Relaxed structures from a DFT study of Ni(CO)2 adsorbed on Al-terminated NiAl(100)

They can include metastable forms and reference structures, such as a clean host or a free molecule. Learned potentials proposed many of the starting structures, and made any amorphous part.

A slab (Al48C2Ni37O2), relaxed in rev-vdW-DF2 with the first 48 atoms held:
89
Lattice="10.3862 0 0 -3.9947 9.5872 0 0 0 25" pbc="T T F"
Al 1.997 0.4 6
Al 5.992 1.198 6
Al -0.399 1.997 6
Al 3.595 2.796 6
Al 7.59 3.595 6
Al 1.198 4.394 6
Al 5.193 5.193 6
Al -1.198 5.992 6
Al 2.796 6.791 6
Al 6.791 7.59 6
Al 0.399 8.389 6
Al 4.394 9.188 6
Ni 0 0 7.44
Ni 3.995 0.799 7.44
Ni 7.989 1.598 7.44
Ni 1.598 2.397 7.44
Ni 5.593 3.196 7.44
Ni -0.799 3.995 7.44
Ni 3.196 4.794 7.44
Ni 7.19 5.593 7.44
Ni 0.799 6.392 7.44
Ni 4.794 7.19 7.44
Ni -1.598 7.989 7.44
Ni 2.397 8.788 7.44
Al 1.997 0.4 8.881
Al 5.992 1.198 8.881
Al -0.399 1.997 8.881
Al 3.595 2.796 8.881
Al 7.59 3.595 8.881
Al 1.198 4.394 8.881
Al 5.193 5.193 8.881
Al -1.198 5.992 8.881
Al 2.796 6.791 8.881
Al 6.791 7.59 8.881
Al 0.399 8.389 8.881
Al 4.394 9.188 8.881
Ni 0 0 10.321
Ni 3.995 0.799 10.321
Ni 7.989 1.598 10.321
Ni 1.598 2.397 10.321
Ni 5.593 3.196 10.321
Ni -0.799 3.995 10.321
Ni 3.196 4.794 10.321
Ni 7.19 5.593 10.321
Ni 0.799 6.392 10.321
Ni 4.794 7.19 10.321
Ni -1.598 7.989 10.321
Ni 2.397 8.788 10.321
Al 1.984 0.383 11.763
Al 5.983 1.223 11.777
Al -0.41 1.979 11.763
Al 3.606 2.815 11.763
Al 7.599 3.57 11.777
Al 1.212 4.411 11.763
Al 5.201 5.191 11.78
Al -1.172 5.994 11.777
Al 2.792 6.797 11.78
Al 6.795 7.583 11.78
Al 0.373 8.387 11.777
Al 4.386 9.19 11.78
Ni 3.939 0.836 13.216
Ni 1.598 2.397 13.187
Ni -0.743 3.958 13.216
Ni 3.217 4.825 13.241
Ni 7.233 5.564 13.188
Ni 2.355 8.816 13.187
Ni 6.37 9.555 13.242
Ni 7.968 1.577 13.328
Ni 5.614 3.216 13.328
Ni 0.81 6.419 13.327
Ni 4.793 7.191 13.266
Ni -1.609 7.962 13.327
Al 1.959 0.415 14.601
Al 5.932 1.183 14.628
Al -0.371 1.968 14.602
Al 3.566 2.825 14.601
Al 7.65 3.61 14.628
Al 1.237 4.379 14.601
Al -1.189 5.932 14.628
Al 0.39 8.449 14.628
Al 5.249 5.196 14.652
Al 2.777 6.844 14.651
Al 6.81 7.537 14.65
Al 4.338 9.185 14.652
Ni 4.793 7.189 15.988
C 3.986 5.998 17.019
C 5.601 8.376 17.024
O 3.503 5.284 17.796
O 6.085 9.088 17.803

A slab (Al48C2Ni37O2), relaxed in rev-vdW-DF2 with the first 48 atoms held:
89
Lattice="10.3862 0 0 -3.9947 9.5872 0 0 0 25" pbc="T T F"
Al 1.997 0.4 6
Al 5.992 1.198 6
Al -0.399 1.997 6
Al 3.595 2.796 6
Al 7.59 3.595 6
Al 1.198 4.394 6
Al 5.193 5.193 6
Al -1.198 5.992 6
Al 2.796 6.791 6
Al 6.791 7.59 6
Al 0.399 8.389 6
Al 4.394 9.188 6
Ni 0 0 7.44
Ni 3.995 0.799 7.44
Ni 7.989 1.598 7.44
Ni 1.598 2.397 7.44
Ni 5.593 3.196 7.44
Ni -0.799 3.995 7.44
Ni 3.196 4.794 7.44
Ni 7.19 5.593 7.44
Ni 0.799 6.392 7.44
Ni 4.794 7.19 7.44
Ni -1.598 7.989 7.44
Ni 2.397 8.788 7.44
Al 1.997 0.4 8.881
Al 5.992 1.198 8.881
Al -0.399 1.997 8.881
Al 3.595 2.796 8.881
Al 7.59 3.595 8.881
Al 1.198 4.394 8.881
Al 5.193 5.193 8.881
Al -1.198 5.992 8.881
Al 2.796 6.791 8.881
Al 6.791 7.59 8.881
Al 0.399 8.389 8.881
Al 4.394 9.188 8.881
Ni 0 0 10.321
Ni 3.995 0.799 10.321
Ni 7.989 1.598 10.321
Ni 1.598 2.397 10.321
Ni 5.593 3.196 10.321
Ni -0.799 3.995 10.321
Ni 3.196 4.794 10.321
Ni 7.19 5.593 10.321
Ni 0.799 6.392 10.321
Ni 4.794 7.19 10.321
Ni -1.598 7.989 10.321
Ni 2.397 8.788 10.321
Al -0.381 1.98 11.748
Al 1.222 4.384 11.748
Al 2.025 0.369 11.78
Al 5.994 1.229 11.782
Al 3.634 2.782 11.78
Al 7.559 3.618 11.755
Al 5.181 5.181 11.78
Al -1.232 6.012 11.756
Al 2.764 6.759 11.758
Al 6.798 7.606 11.78
Al 0.372 8.376 11.782
Al 4.411 9.23 11.758
Ni -0.793 3.991 13.122
Ni 4.717 7.242 13.143
Ni 4.037 0.771 13.243
Ni 7.996 1.726 13.204
Ni 1.633 2.373 13.161
Ni 7.154 5.617 13.213
Ni 0.683 6.336 13.205
Ni 2.384 8.797 13.151
Ni 0.13 0.003 13.325
Ni 3.243 4.673 13.325
Ni 5.617 3.196 13.438
Ni -1.589 7.967 13.438
Al -0.346 2.053 14.579
Al 1.167 4.323 14.579
Al 2.643 6.622 14.559
Al 4.491 9.394 14.559
Al 2.062 0.445 14.684
Al 6.056 1.144 14.674
Al 3.579 2.719 14.684
Al 7.659 3.651 14.655
Al 5.206 5.261 14.652
Al -1.224 5.907 14.656
Al 6.733 7.552 14.653
Al 0.474 8.351 14.673
C 4.332 7.498 15.191
Ni 2.618 8.64 15.803
O 5.455 6.749 15.857
C 2.075 8.997 17.436
O 1.687 9.252 18.494

A slab (Al48C2Ni37O2), relaxed in rev-vdW-DF2 with the first 48 atoms held:
89
Lattice="10.3862 0 0 -3.9947 9.5872 0 0 0 25" pbc="T T F"
Al 1.997 0.4 6
Al 5.992 1.198 6
Al -0.399 1.997 6
Al 3.595 2.796 6
Al 7.59 3.595 6
Al 1.198 4.394 6
Al 5.193 5.193 6
Al -1.198 5.992 6
Al 2.796 6.791 6
Al 6.791 7.59 6
Al 0.399 8.389 6
Al 4.394 9.188 6
Ni 0 0 7.44
Ni 3.995 0.799 7.44
Ni 7.989 1.598 7.44
Ni 1.598 2.397 7.44
Ni 5.593 3.196 7.44
Ni -0.799 3.995 7.44
Ni 3.196 4.794 7.44
Ni 7.19 5.593 7.44
Ni 0.799 6.392 7.44
Ni 4.794 7.19 7.44
Ni -1.598 7.989 7.44
Ni 2.397 8.788 7.44
Al 1.997 0.4 8.881
Al 5.992 1.198 8.881
Al -0.399 1.997 8.881
Al 3.595 2.796 8.881
Al 7.59 3.595 8.881
Al 1.198 4.394 8.881
Al 5.193 5.193 8.881
Al -1.198 5.992 8.881
Al 2.796 6.791 8.881
Al 6.791 7.59 8.881
Al 0.399 8.389 8.881
Al 4.394 9.188 8.881
Ni 0 0 10.321
Ni 3.995 0.799 10.321
Ni 7.989 1.598 10.321
Ni 1.598 2.397 10.321
Ni 5.593 3.196 10.321
Ni -0.799 3.995 10.321
Ni 3.196 4.794 10.321
Ni 7.19 5.593 10.321
Ni 0.799 6.392 10.321
Ni 4.794 7.19 10.321
Ni -1.598 7.989 10.321
Ni 2.397 8.788 10.321
Al 1.993 0.406 11.78
Al 5.997 1.192 11.78
Al -0.426 1.996 11.777
Al 3.587 2.798 11.78
Al 7.577 3.578 11.763
Al 1.19 4.419 11.777
Al 5.182 5.174 11.763
Al -1.188 6.011 11.763
Al 2.805 6.766 11.777
Al 6.804 7.607 11.763
Al 0.407 8.387 11.78
Al 4.42 9.189 11.777
Ni 1.556 2.425 13.187
Ni 5.571 3.164 13.242
Ni -0.855 4.032 13.217
Ni 7.19 5.592 13.186
Ni 4.849 7.153 13.216
Ni -1.577 8.021 13.242
Ni 2.439 8.76 13.187
Ni 0.011 0.028 13.328
Ni 3.995 0.799 13.267
Ni 7.979 1.57 13.328
Ni 3.174 4.773 13.328
Ni 0.82 6.412 13.327
Al -0.409 2.058 14.628
Al 7.552 3.611 14.602
Al 1.139 4.38 14.628
Al 5.222 5.164 14.602
Al -1.227 6.021 14.602
Al 2.856 6.806 14.628
Al 6.829 7.574 14.601
Al 4.403 9.127 14.628
Al 1.978 0.453 14.651
Al 6.011 1.145 14.651
Al 3.539 2.794 14.651
Al 0.456 8.391 14.651
Ni 3.995 0.799 15.988
C 4.792 1.994 17.022
C -0.8 9.192 17.021
O 5.27 2.711 17.8
O -1.279 8.475 17.798

A slab (Al48C2Ni37O2), relaxed in rev-vdW-DF2 with the first 48 atoms held:
89
Lattice="10.3862 0 0 -3.9947 9.5872 0 0 0 25" pbc="T T F"
Al 1.997 0.4 6
Al 5.992 1.198 6
Al -0.399 1.997 6
Al 3.595 2.796 6
Al 7.59 3.595 6
Al 1.198 4.394 6
Al 5.193 5.193 6
Al -1.198 5.992 6
Al 2.796 6.791 6
Al 6.791 7.59 6
Al 0.399 8.389 6
Al 4.394 9.188 6
Ni 0 0 7.44
Ni 3.995 0.799 7.44
Ni 7.989 1.598 7.44
Ni 1.598 2.397 7.44
Ni 5.593 3.196 7.44
Ni -0.799 3.995 7.44
Ni 3.196 4.794 7.44
Ni 7.19 5.593 7.44
Ni 0.799 6.392 7.44
Ni 4.794 7.19 7.44
Ni -1.598 7.989 7.44
Ni 2.397 8.788 7.44
Al 1.997 0.4 8.881
Al 5.992 1.198 8.881
Al -0.399 1.997 8.881
Al 3.595 2.796 8.881
Al 7.59 3.595 8.881
Al 1.198 4.394 8.881
Al 5.193 5.193 8.881
Al -1.198 5.992 8.881
Al 2.796 6.791 8.881
Al 6.791 7.59 8.881
Al 0.399 8.389 8.881
Al 4.394 9.188 8.881
Ni 0 0 10.321
Ni 3.995 0.799 10.321
Ni 7.989 1.598 10.321
Ni 1.598 2.397 10.321
Ni 5.593 3.196 10.321
Ni -0.799 3.995 10.321
Ni 3.196 4.794 10.321
Ni 7.19 5.593 10.321
Ni 0.799 6.392 10.321
Ni 4.794 7.19 10.321
Ni -1.598 7.989 10.321
Ni 2.397 8.788 10.321
Al -1.18 5.974 11.748
Al 0.423 8.378 11.748
Al 1.964 0.42 11.755
Al 5.959 1.166 11.758
Al -0.393 2.013 11.78
Al 3.567 2.783 11.782
Al 7.607 3.638 11.758
Al 1.226 4.364 11.78
Al 5.195 5.224 11.782
Al 2.835 6.777 11.78
Al 6.76 7.613 11.755
Al 4.382 9.175 11.78
Ni 7.912 1.649 13.143
Ni -1.592 7.985 13.122
Ni 10.349 0.025 13.214
Ni 3.879 0.744 13.205
Ni 5.579 3.205 13.151
Ni 3.238 4.765 13.243
Ni 7.197 5.721 13.204
Ni 0.835 6.368 13.161
Ni -0.668 3.997 13.325
Ni 2.445 8.667 13.325
Ni 1.607 2.374 13.438
Ni 4.818 7.191 13.438
Al 5.839 1.029 14.559
Al 7.687 3.801 14.559
Al -1.145 6.048 14.578
Al 0.368 8.318 14.578
Al 1.972 0.314 14.656
Al -0.457 1.959 14.653
Al 3.67 2.758 14.673
Al 1.263 4.439 14.684
Al 5.257 5.139 14.673
Al 2.78 6.714 14.684
Al 6.86 7.646 14.656
Al 4.407 9.256 14.653
C 7.528 1.905 15.191
Ni 5.815 3.047 15.803
O 8.65 1.157 15.857
C 5.274 3.405 17.436
O 4.888 3.66 18.495
